Simulation summary

Compound	Space group	System	Functional	Remark	Result
Al₂CuCo₃	P4mm	neutral aluminum-site vacancy (next to 4 Al, 9 Co and 1 Cu), 24-atom supercell	PBEsol	-	average outward displacement of the defect's nearest neighbors -0.073 Å; largest displacement of a host atom 0.202 Å
Pt₂Rh₃Cr	Cm	-	PBEsol+DMFT	-	long-time d-shell moment in the paramagnet (maximum over sites) 0.898 Bohr magnetons; maximum short-time (τ = 0) d-shell moment 2.311 Bohr magnetons; quasiparticle mass enhancement factor m*/mb 1.334
In₃Ag₂	C2/m	-	r2SCAN+rVV10	doubtful: it includes the strain energy of another functional's geometry	heat of formation 0.00 eV per atom
W₄NbTiN₆	Pmm2	neutral titanium-site vacancy, 48-atom supercell	r²SCAN	-	average outward displacement of the defect's nearest neighbors 0.080 Å; largest displacement of a host atom 0.097 Å
Sc2GaAl2N5	R3m	neutral N vacancy (site 4 of 5), 40-atom cell, from the pure elements	HSE06	doubtful: it includes the strain energy of another functional's geometry	formation enthalpy 4.50 eV
ZnSrO₂	P3₁21	(101̄0) face, film thickness 6.5 Å	LDA	-	specific surface energy 1.37 J/m2
SnNi₆GeSe₈	Imm2	-	r²SCAN	-	mean interatomic distance between tin and its 4 nearest neighbouring atoms 2.596 Å
Sn2InSbTe5	P21	sheet, 2 layers	r²SCAN	doubtful: differences from other cells or methods may come from unequal k-meshes, smearings or other settings	direction-averaged hole mass mh (harmonic mean) 0.247 m_0
InAlS2	C2/m	-	PBEsol	-	bulk elastic modulus 28 GPa
ScPdIn2	-	(001) film, about 11 Å thick (on the ordered crystal's own axes), with Mg for the outermost In	BEEF-vdW	-	density of states within about 0.2 eV of the Fermi energy 0.695 states/eV per atom
SnGeSSe₃	P2₁/m	sheet, thickness 1 layer	HSE06+D3	-	valence band maximum below the vacuum level 6.40 eV
IrMg₂Ca	Cmcm	-	PBEsol	-	ΘD (elastic) 283.7 K
Co₂Cr₂V₃Nb	I4mm	-	PBEsol	-	atomic volume 12.3 Å3/atom
AlAu₂Zr	Fm3̄m	titanium dopant on a zirconium site, substitution level 1/8	TM	-	density of states within about 0.4 eV of the Fermi energy 0.403 states/eV per atom
SnAu₂SrS₄	I222	(100) face, film thickness 9.7 Å	r²SCAN	-	average nearest-neighbor distance ⟨dNN⟩ 2.406 Å; slab thickness d between the centres of the outermost atoms 10.29 Å; smallest interatomic separation 2.270 Å
W₂Nb₂S₇Se	P3m1	-	r2SCAN+D3(BJ)	-	cell parameter a 3.260 Å; c lattice constant 24.71 Å
ZnAu₂Sc	Fm3̄m	yttrium dopant on a scandium site, substitution level 1/8	r²SCAN	-	cell parameter a 6.560 Å; average bond length at the dopant site (8 nearest neighbors) 2.943 Å; change in average atomic volume 1.551 %
Al₅Ni₂PtCo₂	-	(101) film, ≈8-Å-thick layer with the outermost Al substituted by Fe, indices in the ordered crystal's lattice basis	PBEsol	-	calculated band-gap energy 0.00 eV
ordered Cd₀.₅Hg₀.₅Se	I4̄2d	neutral mercury-site vacancy, 32-atom supercell	HSE06	-	calculated largest Eg near the Fermi energy 0.847 eV; calculated electronic gap between occupied and empty levels 0.000 eV
NiCo₃Rh₂	P3m1	(112̄0) face, film thickness 5.1 Å	HSE06	-	calculated band-gap energy 0.00 eV
Fe₄Nb₂Zr₂AsP₃	Pm	-	HSE03	-	density of states within about 0.4 eV of the Fermi energy 0.465 states/eV per atom
Pd₂Si	P4/nmm	neutral palladium antisite on the silicon site, 24-atom supercell	PBEsol	-	density of states within about 0.4 eV of the Fermi energy 0.400 states/eV per atom
AgPd₅Ca₆	Cmmm	-	r2SCAN-L	doubtful: it includes the strain energy of another functional's geometry	heat of formation -0.60 eV per atom
Ta4FeP	P4/mcc	-	PBEsol+DMFT	-	long-time d-shell moment in the paramagnet (maximum over sites) 0.174 Bohr magnetons; maximum short-time (τ = 0) d-shell moment 1.733 Bohr magnetons